When hexagonal AlB2As3 in P-6m2, #187 is calculated with DFT-LDA, the density of states within about 0.4 eV of the Fermi level is 0.264 states/eV per atom.